Formula & Case & Functional & Remark & Result \\
\hline
gaseous AsCl2(SH) & name: dichloro(sulfanyl)arsine & G0W0@ωB97X-D3(BJ)//ωB97X-D3(BJ) & - & electron binding energy of occupied level 7, numbered downward from the highest with degenerate levels taken together 14.2 eV; electron binding energy of occupied level 8, numbered downward from the highest with degenerate levels taken together 15.1 eV; electron binding energy of occupied level 9, numbered downward from the highest with degenerate levels taken together 19.3 eV \\
gaseous BCl2(OH2) & name: aquadichloroboron & G0W0@ωB97X-D3(BJ)//ωB97X-D3(BJ) & not checked against measurements & electron binding energy of occupied level 7, numbered downward from the highest with degenerate levels taken together 13.9 eV; electron binding energy of occupied level 8, numbered downward from the highest with degenerate levels taken together 15.2 eV; electron binding energy of occupied level 9, numbered downward from the highest with degenerate levels taken together 16.9 eV; electron binding energy of occupied level 10, numbered downward from the highest with degenerate levels taken together 19.6 eV; electron binding energy of occupied level 11, numbered downward from the highest with degenerate levels taken together 21.9 eV; electron binding energy of occupied level 12, numbered downward from the highest with degenerate levels taken together 24.9 eV \\
gaseous VPhCl3 & name: trichloro(phenyl)vanadium & G0W0@ωB97X-D3(BJ)//ωB97X-D3(BJ) & not checked against measurements & electron binding energy of occupied level 7, numbered downward from the highest with degenerate levels taken together 12.4 eV; electron binding energy of occupied level 8, numbered downward from the highest with degenerate levels taken together 12.6 eV; electron binding energy of occupied level 9, numbered downward from the highest with degenerate levels taken together 12.7 eV; electron binding energy of occupied level 10, numbered downward from the highest with degenerate levels taken together 12.9 eV; electron binding energy of occupied level 11, numbered downward from the highest with degenerate levels taken together 13.0 eV; electron binding energy of occupied level 12, numbered downward from the highest with degenerate levels taken together 13.2 eV \\
gaseous SiMe2(iPr) & name: isopropyldimethylsilicon & G0W0@ωB97X-D3(BJ)//ωB97X-D3(BJ) & not checked against measurements & electron binding energy of occupied level 7, numbered downward from the highest with degenerate levels taken together 14.0 eV; electron binding energy of occupied level 8, numbered downward from the highest with degenerate levels taken together 14.3 eV; electron binding energy of occupied level 9, numbered downward from the highest with degenerate levels taken together 14.6 eV; electron binding energy of occupied level 10, numbered downward from the highest with degenerate levels taken together 15.3 eV; electron binding energy of occupied level 11, numbered downward from the highest with degenerate levels taken together 16.0 eV; electron binding energy of occupied level 12, numbered downward from the highest with degenerate levels taken together 19.3 eV \\
gaseous TiCl3(OCH2CF3) & name: trichloro(2,2,2-trifluoroethoxo)titanium & G0W0@ωB97X-D3(BJ)//ωB97X-D3(BJ) & not checked against measurements & electron binding energy of occupied level 7, numbered downward from the highest with degenerate levels taken together 13.3 eV; electron binding energy of occupied level 8, numbered downward from the highest with degenerate levels taken together 13.6 eV; electron binding energy of occupied level 9, numbered downward from the highest with degenerate levels taken together 15.5 eV; electron binding energy of occupied level 10, numbered downward from the highest with degenerate levels taken together 15.7 eV; electron binding energy of occupied level 11, numbered downward from the highest with degenerate levels taken together 16.1 eV; electron binding energy of occupied level 12, numbered downward from the highest with degenerate levels taken together 17.2 eV \\
gaseous Si(NH2)2 & name: diamidosilicon & G0W0@ωB97X-D3(BJ)//ωB97X-D3(BJ) & - & electron binding energy of occupied level 7, numbered downward from the highest with degenerate levels taken together 17.4 eV \\
gaseous PtCl2(CO)2 & name: dicarbonyldichloroplatinum & G0W0@ωB97X-D3(BJ)//ωB97X-D3(BJ) & not checked against measurements & electron binding energy of occupied level 7, numbered downward from the highest with degenerate levels taken together 12.9 eV; electron binding energy of occupied level 8, numbered downward from the highest with degenerate levels taken together 13.0 eV; electron binding energy of occupied level 9, numbered downward from the highest with degenerate levels taken together 13.9 eV; electron binding energy of occupied level 10, numbered downward from the highest with degenerate levels taken together 17.9 eV; electron binding energy of occupied level 11, numbered downward from the highest with degenerate levels taken together 18.5 eV; electron binding energy of occupied level 12, numbered downward from the highest with degenerate levels taken together 20.8 eV \\
gaseous BCl2(AsH3) & name: (arsine)dichloroboron & G0W0@ωB97X-D3(BJ)//ωB97X-D3(BJ) & not checked against measurements & electron binding energy of occupied level 7, numbered downward from the highest with degenerate levels taken together 13.7 eV; electron binding energy of occupied level 8, numbered downward from the highest with degenerate levels taken together 13.9 eV; electron binding energy of occupied level 9, numbered downward from the highest with degenerate levels taken together 14.3 eV; electron binding energy of occupied level 10, numbered downward from the highest with degenerate levels taken together 14.7 eV; electron binding energy of occupied level 11, numbered downward from the highest with degenerate levels taken together 15.1 eV; electron binding energy of occupied level 12, numbered downward from the highest with degenerate levels taken together 16.3 eV \\
gaseous IrMe(CO)2 & name: dicarbonyl(methyl)iridium & G0W0@ωB97X-D3(BJ)//ωB97X-D3(BJ) & not checked against measurements & electron binding energy of occupied level 7, numbered downward from the highest with degenerate levels taken together 15.9 eV; electron binding energy of occupied level 8, numbered downward from the highest with degenerate levels taken together 16.2 eV; electron binding energy of occupied level 9, numbered downward from the highest with degenerate levels taken together 16.6 eV; electron binding energy of occupied level 10, numbered downward from the highest with degenerate levels taken together 19.2 eV; electron binding energy of occupied level 11, numbered downward from the highest with degenerate levels taken together 19.5 eV; electron binding energy of occupied level 12, numbered downward from the highest with degenerate levels taken together 21.7 eV \\
gaseous Ge(MeCp)2 & name: bis(methylcyclopentadienyl)germanium & G0W0@ωB97X-D3(BJ)//ωB97X-D3(BJ) & - & electron binding energy of occupied level 7, numbered downward from the highest with degenerate levels taken together 12.8 eV; electron binding energy of occupied level 8, numbered downward from the highest with degenerate levels taken together 13.2 eV; electron binding energy of occupied level 9, numbered downward from the highest with degenerate levels taken together 13.4 eV; electron binding energy of occupied level 10, numbered downward from the highest with degenerate levels taken together 14.4 eV; electron binding energy of occupied level 11, numbered downward from the highest with degenerate levels taken together 16.1 eV; electron binding energy of occupied level 12, numbered downward from the highest with degenerate levels taken together 16.4 eV \\
gaseous Ru(CO)3(OH2) & name: aquatricarbonylruthenium & G0W0@ωB97X-D3(BJ)//ωB97X-D3(BJ) & not checked against measurements & electron binding energy of occupied level 7, numbered downward from the highest with degenerate levels taken together 15.1 eV; electron binding energy of occupied level 8, numbered downward from the highest with degenerate levels taken together 15.5 eV; electron binding energy of occupied level 9, numbered downward from the highest with degenerate levels taken together 17.3 eV; electron binding energy of occupied level 10, numbered downward from the highest with degenerate levels taken together 18.3 eV; electron binding energy of occupied level 11, numbered downward from the highest with degenerate levels taken together 18.6 eV; electron binding energy of occupied level 12, numbered downward from the highest with degenerate levels taken together 21.0 eV \\
gaseous B(tBu)Cl2 & name: (tert-butyl)dichloroborane & G0W0@ωB97X-D3(BJ)//ωB97X-D3(BJ) & - & electron binding energy of occupied level 7, numbered downward from the highest with degenerate levels taken together 13.7 eV; electron binding energy of occupied level 8, numbered downward from the highest with degenerate levels taken together 14.2 eV; electron binding energy of occupied level 9, numbered downward from the highest with degenerate levels taken together 14.6 eV; electron binding energy of occupied level 10, numbered downward from the highest with degenerate levels taken together 15.4 eV; electron binding energy of occupied level 11, numbered downward from the highest with degenerate levels taken together 15.9 eV; electron binding energy of occupied level 12, numbered downward from the highest with degenerate levels taken together 16.9 eV \\